compound & space group & system & method & mean outward displacement of first-shell atoms from the defect site [Å] & maximum atomic displacement in the host lattice [Å] \\
\hline
Ta₂WAl & P4/mmm, no. 123 & neutral tantalum-on-aluminum antisite, 32-atom simulation cell & r²SCAN & 0.004 & 0.122 \\
ordered In₀.₃₇₅Ga₀.₆₂₅P₀.₇₅As₀.₂₅ & R3m, no. 160 & neutral vacancy on the indium sublattice (site 1 of 3), 48-atom simulation cell & r²SCAN & -0.346 & 0.355 \\
Ta2Rh5Ni & Pbam & neutral Ni vacancy, 32-atom cell & r²SCAN & -0.018 & 0.061 \\
BaAuSb & P63/mmc & neutral Sb vacancy, 24-atom cell & r²SCAN & 0.066 & 0.066 \\
AlB₄N₅ & Imm2, no. 44 & neutral vacancy on the aluminum sublattice, 50-atom simulation cell & HSE06 & -0.158 & 0.529 \\
PtNi2Si3 & R3m & neutral Si vacancy (site 1 of 3), 24-atom cell & r²SCAN & 0.000 & 0.169 \\
NbMoSSe₃ & Pmm2, no. 25 & neutral selenium-on-sulfur antisite, 24-atom simulation cell & r²SCAN+D3(BJ) & 0.054 & 0.059 \\
MgLa₂Sn₉ & P4/mmm, no. 123 & neutral magnesium-on-tin antisite (site 2 of 4), 24-atom simulation cell & r²SCAN & -0.001 & 0.124 \\
Hg2Zn2S3Se & Cm & neutral Se-on-Hg antisite (next to 4 S), 32-atom cell & HSE06 & 0.029 & 0.210 \\
RuIr₇ & Fm-3m, no. 225 & neutral vacancy on the iridium sublattice (next to 12 Ir), 32-atom simulation cell & r²SCAN & -0.014 & 0.014 \\
Ti₄NbCN₄ & I4/mmm, no. 139 & neutral vacancy on the nitrogen sublattice (next to 6 Ti), 50-atom simulation cell & r²SCAN & 0.097 & 0.110 \\
NbS₂F₂ & P-1, no. 2 & neutral vacancy on the fluorine sublattice (site 1 of 2), 30-atom simulation cell & r²SCAN+D3(BJ) & -0.048 & 0.691 \\
VIr₇ & Fm-3m, no. 225 & neutral vacancy on the iridium sublattice (next to 10 Ir and 2 V), 32-atom simulation cell & r²SCAN & -0.028 & 0.074 \\
MnFe₅Pd₃Ni₃ & Cm, no. 8 & neutral vacancy on the nickel sublattice (site 3 of 3), 36-atom simulation cell & GGA-PBEsol & -0.007 & 0.077 \\
Sc₂Ni₃Si & P6₃/mmc, no. 194 & neutral vacancy on the scandium sublattice, 36-atom simulation cell & r²SCAN & -0.052 & 0.515 \\
Ge₂Si & I4₁/amd, no. 141 & neutral vacancy on the germanium sublattice, 30-atom simulation cell & r²SCAN & -0.267 & 0.364 \\